Calculated properties

According to AM05, PbHgSSe (space group Pmm2, No. 25) (remark: doubtful: it includes the strain energy of another functional's geometry) has a formation energy of -0.32 eV per atom. According to SevenNet-0 (machine-learned potential), Ba3ZrHf2O9 (space group P4/mmm, No. 123) has a formation energy of -3.37 eV per atom. At the GGA-PBEsol level, LaPdSb2 (space group P4/nmm) shows a formation energy of -0.91 eV per atom. At the BLYP level, PdMn (space group P4/mmm, No. 123) (remark: doubtful: it includes the strain energy of another functional's geometry) shows a formation energy of -0.24 eV per atom. At the PET-OMAD-S (machine-learned potential) level, ordered In0.5Ga0.25Al0.25N (space group Pm, No. 6) shows a formation energy of -0.50 eV per atom. According to PBE+D3(BJ), Al3PAs2 (space group P3m1, No. 156) has a formation energy of -0.47 eV per atom. At the PBEsol+D3 level, MgGeAs2 (magnesium germanium arsenide) (space group P3m1, No. 156) shows a formation energy of -0.12 eV per atom. At the MS2 level, LiGaS2 (lithium gallium sulfide) (space group P3m1, No. 156) (remark: doubtful: it includes the strain energy of another functional's geometry) shows a formation energy of -0.75 eV per atom. According to GGA-PBE, V2CoNiSi2 (space group R3m, No. 160) (remark: doubtful: it includes the strain energy of another functional's geometry) has a formation energy of -0.41 eV per atom. At the PET-OMat-S (machine-learned potential) level, Au4AgIn2Sn (space group Pmm2) shows a formation energy of -0.15 eV per atom. According to GGA-PBE, TlCdI3 (thallium cadmium triiodide) (space group Cmcm, No. 63) has a formation energy of -0.71 eV per atom. According to GGA-PBE, Ba2AlTaSe6 (space group P4/mmm, No. 123) has a formation energy of -1.16 eV per atom.